First-principles data

- northupite (Na3MgC2O6Cl): HSE06 hybrid DFT electronic dielectric constant 2.26, real part of the refractive index 1.50, birefringence magnitude 0.000, reflectance R (hν < Eg) 0.040, electronic contribution to the polarizability 12.1 Å³ per formula unit [measured: refractive index = 1.51 (northupite, at 589 nm)]
- BiNiDy in F-43m, at 600 K: r2SCAN meta-GGA ω at 50% κph accumulation 67 cm-1, ω at 90% κph accumulation 117 cm-1